Simulation summary

When Bi substituting for Si in Ni3Si (space group Pm-3m) (1 in 8) is calculated with PBEsol, the ΔE_sub is 3.19 eV.
We ran HSE06 on the (0 1 0) face of Zn4Au3Mg (space group C2/m) (7.3 Å slab) and found that its theoretical Eg is 0.00 eV.
When tantalum replacing scandium in InZnPd4Sc2 (space group R-3m) (1 in every 8 substituted) is calculated with WC (remark: doubtful: it includes the strain energy of another functional's geometry), the ΔE_sub is 1.92 eV.
We ran r2SCAN+SOC on neutral antisite molybdenum on the hafnium sublattice in CuMoTiHf (space group P4mm) (32-atom host supercell) and found that its near-Fermi-level density of states (DOS, window half-width ≈ 0.4 eV) is 0.875 states/eV per atom.
We ran r2SCAN+D3(BJ) on In4Lu2C3At6 (space group C2/m) and found that its near-Fermi-level density of states (DOS, window half-width ≈ 0.4 eV) is 0.146 states/eV per atom and its ΔE_mix vs. P-3m1 Lu2CAt2 and P-3m1 In2CAt2 is -10.52 meV atom⁻¹.
When the (11-20) face of ordered Ga0.5Al0.5P (space group R-3m) (5.8 Å slab) is calculated with r2SCAN+rVV10, the conduction band minimum below the vacuum level is 4.85 eV.
When the (0 0 1) face of Al4NiSc2Si2 (space group I4/mmm) (9.3 Å slab) is calculated with PBEsol, the E_surf is 1.31 J/m2.
When a neutral As vacancy in CaYNi2As2 (space group P-3m1) (24-atom cell, from the pure elements) is calculated with HSE06 (remark: doubtful: it includes the strain energy of another functional's geometry), the formation energy E_f is 4.25 eV.
When the (0 0 1) face of Mo8WTa3 (space group Immm) (14.3 Å slab) is calculated with EAM (force field), the E_surf is 2.34 J/m2.
We ran HSE06 on Ca2Pt4ZnSn3 (space group P-4m2) and found that its near-Fermi-level density of states (DOS, window half-width ≈ 0.4 eV) is 0.422 states/eV per atom.
When the (1 1 0) face of CrCs4Te4 (space group I-42m) (21.2 Å slab) is calculated with r2SCAN, the net magnetic moment μ is 0.22 μB/atom.
We ran rVV10 on germanium replacing bismuth (site 1 of 2) in SiBi4Se7 (space group P-3m1) (1 in every 12 substituted) (remark: doubtful) and found that its net magnetic moment of the simulation cell (spin only) is 0.314 Bohr magnetons and its largest on-site spin moment is 0.024 Bohr magnetons.